crystal & symmetry & case & functional & remark & result \\
\hline
isolated Cd atom on a suspended pristine 1T-ZrS$_{2}$ monolayer & - & - & rev-vdW-DF2 on r2SCAN+rVV10 geometries & the same calculation in r2SCAN+rVV10 missed its lab check; may not be converged & depth of the deepest binding site below the free-atom energy (positive if bound) 0.18 eV; transition-state energy for penetration relative to the free atom 3.71 eV \\
amorphous oxide with a metal composition of In:Ga:Zn = 1:1:2 & - & Ga atom (bonded to 4 O at 1.82 to 1.86 Å), melt-quench model no. 1, without defects & HSE06 on r2SCAN geometries & such values missed their lab check; a learned potential made the glass & C_Q (e²qQ/h) of ⁷¹Ga 11.7 MHz \\
Al$_{3}$V & I4/mmm & aluminum vacancy, TiAl3 prototype (D022), site multiplicity 2, site point group 4/mmm & r2SCAN & - & defect relaxation volume (108-site supercell) -2.3 Å3 \\
In-Zn-O in the amorphous phase (In:Zn at. ratio 5:1) & - & In atom (bonded to 4 O and 1 H; to 5 O without the defect; 1.99 Å from the defect) at an O vacancy holding one H (charge -1; as H on metal; the missing O was bonded to 3 In; nearest metals In at 1.9 Å, In at 2.0 Å, In at 2.4 Å, In at 2.7 Å and Zn at 4.0 Å) & r2SCAN & such values missed their lab check, which had only other elements; a learned potential made the glass; the structure isn't a minimum in HSE06; it may ionize in a larger cell; metals trap two of the electrons, and in HSE06 such forms are almost never as stable as charge +1 & ¹¹⁵In C_Q 188 MHz; asymmetry parameter η of the electric field gradient tensor 0.89 \\
parallel bilayer of PtS2 sliding from AbC AbC to AbC BcA stacking & - & registry given bottom first, anions in caps & rev-vdW-DF2 & not checked against measurements; sensitive to the choice of valence shells & interlayer binding energy (in AbC AbC stacking) 22.72 meV/Å²; sliding barrier (out of AbC AbC stacking) 55.42 meV per unit cell; sliding barrier per area (out of AbC AbC stacking) 5.088 meV/Å²; sliding barrier (out of AbC BcA stacking) 7.81 meV per unit cell; peak interlayer shear stress (out of AbC AbC stacking) 1201 MPa \\
reaction Ru(chd)(CO)* → Ru(chd)* + CO* on Ru(10-15) & - & chd: 1,3-cyclohexadiene & rev-vdW-DF2 & this method missed its lab check & activation barrier relative to the adsorbed reactant 0.15 eV \\
Si(100)-(2×1), with one OH and one H on each dimer, and every OH on the same side of the row & - & reaction BuSH → SBu* + H* (by S-H scission, opening one of the surface's Si-Si bonds; BuSH = butanethiol), 1.18 nm² cell & optB88-vdW//r2SCAN+rVV10 & r2SCAN+rVV10 missed its lab check on barriers & activation barrier from the adsorbed state 1.58 eV; TS energy relative to separated reactants 0.80 eV \\
Aurivillius-phase SrBi2Ta2O9 & Cmc21 & Sn on Bi's site, with the pure elements as reservoirs & r2SCAN with HSE06 band edges & not checked against measurements & midgap formation energy -0.14 eV; most stable charge state with the Fermi level at midgap 1 e \\
the aqueous cleavage of the Si-Si bond of SiH3-SiH3 (a cluster model of silicon) by HF2⁻ & - & 3 further explicit waters, etchant at 1 mol/L, associative path & ωB97M-V/SMD//B3LYP-D4 & this method missed its lab check & Gibbs energy of activation at 25 °C taken as the largest increase from the reactants or any preceding minimum 88.8 kJ mol⁻¹; per-bond log10 TST rate (rate in s⁻¹) for 1 M etchant at T = 25 °C -2.8; log10 of the bimolecular Eyring rate constant per bond (L mol⁻¹ s⁻¹, 25 °C, dilute limit) -2.8 \\
a-InGaZnO$_{4}$ at a low density of 5.53 g/cm³ & - & O atom (bonded to 2 In and 1 Ga; 3.07 Å from the defect) at an O vacancy holding one H (charge +1; as H on metal; the missing O was bonded to 2 In and 1 Ga; nearest metals In at 2.1 Å, In at 2.2 Å, Ga at 2.9 Å, Zn at 3.8 Å and Zn at 4.1 Å) & r2SCAN & such values missed their lab check; a learned potential made the glass & C_Q(¹⁷O) 5.12 MHz; asymmetry parameter η of the electric field gradient tensor 0.33 \\
the reaction BH3* → BH2* + H* on Ir(111) precovered with 7.8 F per nm² & - & 1.03 nm² cell & optB88-vdW//rev-vdW-DF2 & not checked against measurements & ΔE$_{rxn}$ (species adsorbed separately) 0.17 eV \\
amorphous SiO$_{2}$ with 4.1 OH/nm² & - & reaction O-H* + O-Zr(C5H5)(NMe2)2* → (O)2Zr(C5H5)(NMe2)* + HNMe2 (later ligand exchange; following O-H* + ZrCp(NMe2)3 → O-Zr(C5H5)(NMe2)2* + HNMe2; the grafted Zr is bonded to one O of the surface), lateral cell area of 1.45 nm² & r2SCAN+rVV10 & not checked against measurements; one patch of a glass that a learned potential made & overall reaction energy, products separated 0.08 eV; reaction energy to the adsorbed products, before desorption -0.51 eV; desorption energy of the gaseous product 0.59 eV \\
amorphous Hf$_{2}$Si$_{2}$O$_{5}$N$_{2}$ network & - & reaction Si-N + NH3 → Si-NH2 + H-N of one molecule with one Si-N bond, one representative bond, length 1.7 Å, reacting Si center with 2 O and 2 N neighbors, departing N with 3 Si at 122° and 123° relative to the bond & PBE0-D3(BJ) on r2SCAN+rVV10 geometries & barely checked against measurements; a learned potential made the glass; other bonds change too; probably about 0.2 eV too low, to judge by coupled cluster on molecules; the search is unsure in glasses with a metal; includes the molecule's move from another atom, where it may react more easily; the attacked bond doesn't fully break; a higher saddle may lie on the way & energy barrier relative to the most stable pre-reaction complex at the bond 3.62 eV \\
polar orthorhombic HfO$_{2}$ & Pca2$_{1}$ & titanium at an interstitial site & r2SCAN with HSE06 band edges & a lower state may be missing; less sure for a partly filled d or f shell; an unsure finite-size correction; the host's gap may be too narrow & (+4/+3) level relative to the valence band maximum 2.71 eV; (+4/+3) level's depth below the conduction band minimum 3.37 eV \\
the aqueous cleavage of the B-O bond of B(OH)2-OPO(OH)2 (a cluster model of borophosphosilicate glass) by water (helped by H3PO4) & - & 3 further explicit waters, etchant at 1 mol/L, associative path & ωB97M-V/C-PCM//B3LYP-D4 & this method missed its lab check; the change with temperature is unreliable & per-bond log10 TST rate (rate in s⁻¹) for 1 M etchant at T = 80 °C 6.5; per-bond log10 TST rate (rate in s⁻¹) for 1 M etchant at T = 160 °C 5.5 \\
amorphous In-Ga-Zn oxide (In:Ga:Zn = 2:1:3) & - & In atom (neighbours O at 2.10, 2.12, 2.17, 2.23, 2.26 and 2.35 Å; nearest metal In at 3.21 Å; 3.12 Å from the defect) at interstitial H (charge 0; as H on metal; nearest metals Zn at 1.8 Å, Zn at 1.9 Å, Zn at 2.6 Å, Ga at 2.6 Å and Zn at 3.0 Å) & r2SCAN & a learned potential made the glass; the structure isn't a minimum in HSE06; this method's Ga and In couplings were 30 to 70% too small in two measured radicals; the isotropic part lacks core polarization; this form is never the stable one in HSE06 & isotropic ¹¹⁵In HFCC -25.7 MHz; A$_{min}$(¹¹⁵In) (hyperfine principal value of smallest magnitude) -24.8 MHz; principal ¹¹⁵In hyperfine coupling constant of intermediate magnitude -25.7 MHz; principal hyperfine parameter A$_{ii}$ of ¹¹⁵In (largest in magnitude) -26.6 MHz \\